{"formula": "GeS2", "sg": "I-42d", "case": "holes", "xc": "PBEsol on HSE06 bands + SOC", "remark": "The power factor isn't converged with the carriers' mesh of wavevectors", "conductivity effective mass m*a (300 K) [m₀]": 1.3, "conductivity effective mass along the c axis at 300 K [m₀]": 0.69}
{"formula": "anatase (TiO2)", "case": "electron transport", "xc": "PBEsol on HSE06 bands", "remark": "The power factor isn't converged with the carriers' mesh of wavevectors", "conductivity effective mass m*a (300 K) [m₀]": 0.45, "conductivity effective mass along the c axis at 300 K [m₀]": 3.6}
{"formula": "ordered In0.25Al0.75N", "sg": "Cm", "case": "p-type transport", "xc": "PBEsol on HSE06 bands + SOC", "remark": "The mobility isn't shown to be converged with the carriers' mesh of wavevectors; The conductivity mass isn't shown to be converged with the carriers' mesh of wavevectors", "conductivity effective mass at 300 K [m₀]": 1.8, "total DOS mass md* at T = 300 K [m₀]": 3.4, "effective DOS at 300 K [×10¹⁹ per cm³]": 16, "S (model, 1e18 cm⁻³, 300 K) [uV/K]": 640, "ε_inf": 4.60, "static relative permittivity": 8.9}
{"formula": "2H-CuAlO2", "sg": "P63/mmc", "case": "electron transport", "xc": "PBEsol on HSE06 bands", "conductivity effective mass m*a (300 K) [m₀]": 1.2, "conductivity effective mass along the c axis at 300 K [m₀]": 0.39}
{"formula": "HfO2", "sg": "P42/nmc", "case": "electrons", "xc": "PBEsol on HSE06 bands", "conductivity effective mass m*a (300 K) [m₀]": 0.86, "conductivity effective mass along the c axis at 300 K [m₀]": 1.0}
{"formula": "β-GaS", "sg": "P63/mmc", "case": "electrons", "xc": "PBEsol on HSE06 bands", "remark": "Along at least one direction, the mobility isn't converged; The power factor isn't converged with the carriers' mesh of wavevectors", "conductivity effective mass m*a (300 K) [m₀]": 0.48, "conductivity effective mass along the c axis at 300 K [m₀]": 0.65}
{"formula": "α-Ga2O3", "sg": "R-3c", "case": "p-type transport", "xc": "PBEsol on HSE06 bands", "remark": "The power factor isn't converged with the carriers' mesh of wavevectors", "conductivity effective mass m*a (300 K) [m₀]": 1.8, "conductivity effective mass along the c axis at 300 K [m₀]": 1.9}
{"formula": "ordered Mg0.5Zn0.5Se", "sg": "P-4m2", "case": "electron transport", "xc": "PBEsol on HSE06 bands", "conductivity effective mass m*a (300 K) [m₀]": 0.18, "conductivity effective mass along the c axis at 300 K [m₀]": 0.19}
{"formula": "HfZrO4", "sg": "P21", "case": "holes", "xc": "PBEsol on HSE06 bands + SOC", "conductivity effective mass m*a (300 K) [m₀]": 6.8, "transport effective mass along the b axis at 300 K [m₀]": 2.5, "conductivity effective mass along the c axis at 300 K [m₀]": 1.2}
{"formula": "chalcopyrite CuAlS2", "case": "electron transport", "xc": "PBEsol on HSE06 bands", "conductivity effective mass m*a (300 K) [m₀]": 0.33, "conductivity effective mass along the c axis at 300 K [m₀]": 0.50}
{"formula": "zircon-type ScVO4", "sg": "I41/amd", "case": "holes", "xc": "PBEsol on HSE06 bands", "conductivity effective mass m*a (300 K) [m₀]": 2.8, "conductivity effective mass along the c axis at 300 K [m₀]": 6.2}
{"formula": "tetragonal PbTiO3", "case": "p-type transport", "xc": "PBEsol on HSE06 bands + SOC", "conductivity effective mass m*a (300 K) [m₀]": 0.47, "conductivity effective mass along the c axis at 300 K [m₀]": 1.0}
{"formula": "ordered Ga0.5Al0.5Sb", "sg": "P-4m2", "case": "electron transport", "xc": "PBEsol on HSE06 bands + SOC", "conductivity effective mass m*a (300 K) [m₀]": 0.15, "conductivity effective mass along the c axis at 300 K [m₀]": 0.14}
{"formula": "chalcopyrite MgSiAs2", "sg": "I-42d", "case": "electron transport", "xc": "PBEsol on HSE06 bands", "conductivity effective mass m*a (300 K) [m₀]": 0.33, "conductivity effective mass along the c axis at 300 K [m₀]": 0.41}
{"formula": "Ba2P2Se6", "sg": "P21/c", "case": "electron transport", "xc": "PBEsol on HSE06 bands", "remark": "The mobility isn't shown to be converged with the carriers' mesh of wavevectors; The power factor isn't converged with the carriers' mesh of wavevectors", "conductivity effective mass at 300 K [m₀]": 1.2, "total DOS mass md* at T = 300 K [m₀]": 2.5, "effective DOS at 300 K [×10¹⁹ per cm³]": 10, "S (model, 1e18 cm⁻³, 300 K) [uV/K]": -530, "ε_inf": 5.60, "static relative permittivity": 10.1}
{"formula": "chalcopyrite ZnGeP2", "sg": "I-42d", "case": "electrons", "xc": "PBEsol on HSE06 bands + SOC", "remark": "The power factor isn't converged with the carriers' mesh of wavevectors", "conductivity effective mass m*a (300 K) [m₀]": 0.46, "conductivity effective mass along the c axis at 300 K [m₀]": 0.30}
{"formula": "chalcopyrite CuBS2", "case": "electron transport", "xc": "PBEsol on HSE06 bands + SOC", "conductivity effective mass m*a (300 K) [m₀]": 0.36, "conductivity effective mass along the c axis at 300 K [m₀]": 0.64}
{"formula": "wurtzite ZnO", "sg": "P63mc", "case": "electron transport", "xc": "PBEsol on HSE06 bands", "conductivity effective mass at 300 K [m₀]": 0.26, "total DOS mass md* at T = 300 K [m₀]": 0.25, "effective DOS at 300 K [×10¹⁹ per cm³]": 0.31, "S (model, 1e18 cm⁻³, 300 K) [uV/K]": -280, "ε_inf": 4.10, "static relative permittivity": 9.2}
{"formula": "rutile GeO2", "sg": "P42/mnm", "case": "holes", "xc": "PBEsol on HSE06 bands", "conductivity effective mass m*a (300 K) [m₀]": 1.2, "conductivity effective mass along the c axis at 300 K [m₀]": 1.8}
{"formula": "2H-MoS2", "case": "p-type transport", "xc": "PBEsol on HSE06 bands", "conductivity effective mass m*a (300 K) [m₀]": 0.67, "conductivity effective mass along the c axis at 300 K [m₀]": 0.86}
{"formula": "ferroelectric LiNbO3", "case": "p-type transport", "xc": "PBEsol on HSE06 bands + SOC", "remark": "The power factor isn't converged with the carriers' mesh of wavevectors; At their thermal speed the carriers would travel less than 0.5 nm between collisions, so transport in bands, which the calculation assumes, doesn't hold", "conductivity effective mass m*a (300 K) [m₀]": 2.5, "conductivity effective mass along the c axis at 300 K [m₀]": 5.3}
{"formula": "hexagonal CdS", "case": "electron transport", "xc": "PBEsol on HSE06 bands", "conductivity effective mass m*a (300 K) [m₀]": 0.19, "conductivity effective mass along the c axis at 300 K [m₀]": 0.17}
{"formula": "PbS", "sg": "Pnma", "case": "electron transport", "xc": "PBEsol on HSE06 bands + SOC", "conductivity effective mass m*a (300 K) [m₀]": 0.40, "transport effective mass along the b axis at 300 K [m₀]": 0.29, "conductivity effective mass along the c axis at 300 K [m₀]": 0.31}
{"formula": "wurtzite-derived Mg2PN3", "case": "electron transport", "xc": "PBEsol on HSE06 bands", "conductivity effective mass m*a (300 K) [m₀]": 0.40, "transport effective mass along the b axis at 300 K [m₀]": 0.38, "conductivity effective mass along the c axis at 300 K [m₀]": 0.45}
{"formula": "CaC2-type BaO2", "case": "p-type transport", "xc": "PBEsol on HSE06 bands + SOC", "remark": "At their thermal speed the carriers would travel less than 0.5 nm between collisions, so transport in bands, which the calculation assumes, doesn't hold", "conductivity effective mass m*a (300 K) [m₀]": 6.2, "conductivity effective mass along the c axis at 300 K [m₀]": 1.4}
{"formula": "ordered LiTa0.5Nb0.5O3", "sg": "R3", "case": "electron transport", "xc": "PBEsol on HSE06 bands + SOC", "remark": "The mobility isn't shown to be converged with the carriers' mesh of wavevectors; The conductivity mass isn't shown to be converged with the carriers' mesh of wavevectors", "conductivity effective mass m*a (300 K) [m₀]": 2.2, "conductivity effective mass along the c axis at 300 K [m₀]": 1.2}
{"formula": "2H-MoTe2", "case": "p-type transport", "xc": "PBEsol on HSE06 bands + SOC", "conductivity effective mass m*a (300 K) [m₀]": 0.72, "conductivity effective mass along the c axis at 300 K [m₀]": 2.6}
{"formula": "ordered Mg0.5Zn0.5O", "sg": "Pmc21", "case": "electron transport", "xc": "PBEsol on HSE06 bands", "conductivity effective mass m*a (300 K) [m₀]": 0.32, "transport effective mass along the b axis at 300 K [m₀]": 0.34, "conductivity effective mass along the c axis at 300 K [m₀]": 0.33}